DFT results

[r²SCAN] GaAgSi3H2Br2Cl [P-1]: formation energy per atom = -0.39 eV atom⁻¹
[r2SCANh] RhCrO3 [R-3]: formation energy per atom = -1.71 eV atom⁻¹
[r²SCAN] AlScSe3 [C2/m]: formation energy per atom = -1.45 eV atom⁻¹
[r2SCAN+U] ilmenite-type MnGeO3 [R-3]: formation energy per atom = -2.00 eV atom⁻¹
[r²SCAN] ordered Hg0.5Cd0.5In3Ge3SbO14 [P1]: formation energy per atom = -1.71 eV atom⁻¹
[r²SCAN] TlHg5K9Te5 [I-4]: formation energy per atom = -0.85 eV atom⁻¹
[r2SCAN+rVV10] gallium(III) telluride [P4_2/mnm]: formation energy per atom = -0.32 eV atom⁻¹; vs experiment: Ga2Te3 (α, F-43m): formation enthalpy -239 kJ/mol, or -0.495 eV/atom
[r²SCAN] CuLiNa14Si16O16N16 [P1]: formation energy per atom = -1.87 eV atom⁻¹